First-principles data

When Ta on the W site (Ta(W)) (next to 3 S and 3 Se) in ordered WS1.5Se0.5 [P3m1, #156] (25% Ta) is calculated with rev-vdW-DF2, the calculated gap between filled and empty levels is 0.000 eV. When Cr substituting for Ge in orthorhombic CuGeO3 [Pmma] (1 in 6) is calculated with rVV10 (remark: not the ground state), the calculated gap between filled and empty levels is 0.000 eV. When S on the N site (S(N)) (site 3 of 4) in Ga3N2P [Cm, #8] (1 in 12) is calculated with LDA, the calculated gap between filled and empty levels is 0.000 eV. We ran HSE06+D3(BJ) on Lu substituting for Hf (site 4 of 4) in Hf4ZrS2Se8 [P3m1] (1 in 12) and found that its calculated gap between filled and empty levels is 0.000 eV. When Ge on the Al site (Ge(Al)) in chalcopyrite copper aluminum sulfide (1 in 8) is calculated with HSE, the calculated gap between filled and empty levels is 0.000 eV. We ran HSE on Ga on the Co site (Ga(Co)) in NbCoCuIn [F-43m, #216] (1 in 8) and found that its calculated gap between filled and empty levels is 0.000 eV. When a neutral Si antisite on the Mg site (Si(Mg)) in Mg6SiO8 [Fm-3m, #225] (60-atom cell) is calculated with DD-RSH-CAM, the calculated gap between filled and empty levels is 4.769 eV. We ran HSE on Cr substituting for Zn (site 3 of 3) in 6H-ZnS [P63mc] (1 in 18) and found that its calculated gap between filled and empty levels is 1.658 eV, its net spin moment of the cell is 4 μB and its largest spin moment on one atom is 3.556 μB. We ran BEEF-vdW on neutral Fe in an interstitial position (Fe(i)) in silicon dioxide (SiO2) [P1, #1] (48-atom cell) and found that its calculated gap between filled and empty levels is 0.428 eV. When a neutral vacancy on the O sublattice (V(O)) (site 3 of 7) in LiBi4Nb3O14 [C2/c, #15] (44-atom cell) is calculated with DD-r2SCANH, the calculated gap between filled and empty levels is 2.132 eV. When C on the N site (C(N)) (next to 2 Ga and 4 Sc) in ordered Sc0.5In0.25Ga0.25N [Pmmm, #47] (1 in 16) is calculated with rev-vdW-DF2, the calculated gap between filled and empty levels is 0.000 eV. When a neutral vacancy on the Te sublattice (V(Te)) (site 1 of 12) in BiInSb6Te12 [P1, #1] (40-atom cell) is calculated with rVV10, the calculated gap between filled and empty levels is 0.115 eV. We ran SCAN+rVV10 on ordered In0.25Ga0.375Al0.375Sb [P1, #1] and found that its calculated gap between filled and empty levels is 0.169 eV. We ran LDA on Si on the As site (Si(As)) (site 2 of 6) in In6AlAs6Sb [Cm, #8] (1 in 18) and found that its calculated gap between filled and empty levels is 0.000 eV. When Ir substituting for In in wurtzite InSb [P63mc] (12.5% Ir) is calculated with r2SCAN+rVV10, the calculated gap between filled and empty levels is 0.000 eV. When Y on the Nb site (Y(Nb)) in zeta-niobia (25% Y) is calculated with HSE, the calculated gap between filled and empty levels is 2.162 eV, the net spin moment of the cell is 2 μB and the largest spin moment on one atom is 0.760 μB. When Cu2HgSnSSe3 [Cm, #8] is calculated with GGA-PBEsol, the calculated gap between filled and empty levels is 0.021 eV. We ran HSE on P on the Te site (P(Te)) in paratellurite (tellurium(IV) oxide) (1 in 8) (remark: doubtful) and found that its calculated gap between filled and empty levels is 0.659 eV. We ran MS-PBEl on ordered In0.6Ga0.2Al0.2Sb [Imm2, #44] and found that its calculated gap between filled and empty levels is 0.073 eV. When In on the Sn site (In(Sn)) in stannite-type Cu2HgSnSe4 (1 in 5) is calculated with GGA-PBEsol, the calculated gap between filled and empty levels is 0.000 eV. When BaScCuTe3 [P21/m, #11] is calculated with vdW-DF-cx, the calculated gap between filled and empty levels is 0.170 eV. When InGaAlAs3 [P3m1, #156] is calculated with GGA-PBEsol, the calculated gap between filled and empty levels is 0.110 eV. We ran HSE on a neutral Sc antisite on the Ir site (Sc(Ir)) in B2 ScIr (32-atom cell) and found that its calculated gap between filled and empty levels is 0.000 eV, its net spin moment of the cell is 0.000 μB and its largest spin moment on one atom is 0.000 μB. We ran evGW0@r2SCAN on Pd on the Si site (Pd(Si)) in 2H-carborundum (1 in 24) and found that its calculated gap between filled and empty levels is 1.263 eV. We ran MS1 on Zn substituting for Cd (site 1 of 3) in Cd3Hg5Se8 [Pm] (1 in 6) and found that its calculated gap between filled and empty levels is 0.000 eV. We ran PBE0-1/3 on a neutral Br vacancy (site 4 of 7) in CsBi2Br7 [P-1] (40-atom cell) and found that its calculated gap between filled and empty levels is 2.535 eV, its net spin moment of the cell is 1 μB and its largest spin moment on one atom is 0.325 μB. We ran r²SCAN on a neutral vacancy on the Sn sublattice (V(Sn)) (next to 3 Se) in ordered SnS0.5Se0.5 [R3m, #160] (28-atom cell) and found that its calculated gap between filled and empty levels is 0.000 eV. We ran HISS on Rh on the Be site (Rh(Be)) in zinc-blende beryllium selenide [F-43m, #216] (1 in 27) and found that its calculated gap between filled and empty levels is 2.063 eV, its net spin moment of the cell is 3 μB and its largest spin moment on one atom is 1.855 μB. When Sb on the Te site (Sb(Te)) (next to 6 Sn) in ordered PbSnSe0.5Te1.5 [R3m, #160] (16.7% Sb) is calculated with GGA-PBEsol, the calculated gap between filled and empty levels is 0.000 eV. When a neutral Cr self-interstitial (Cr(i)) in RbScCr2O8 [C2/m, #12] (36-atom cell) is calculated with DD-RSH-CAM, the calculated gap between filled and empty levels is 4.559 eV, the net spin moment of the cell is 6 μB and the largest spin moment on one atom is 2.644 μB. When Ge on the Ga site (Ge(Ga)) in Ga2Se2Te [I41md, #109] (1 in 16) is calculated with DD-RSH-CAM, the calculated gap between filled and empty levels is 1.071 eV, the net spin moment of the cell is 1 μB and the largest spin moment on one atom is 0.289 μB. We ran DD-RSH-CAM on Ba on the K site (Ba(K)) (site 2 of 2) in K2SrSnCl6 [R3, #146] (1 in 6) and found that its calculated gap between filled and empty levels is 3.386 eV, its net spin moment of the cell is 1 μB and its largest spin moment on one atom is 0.397 μB.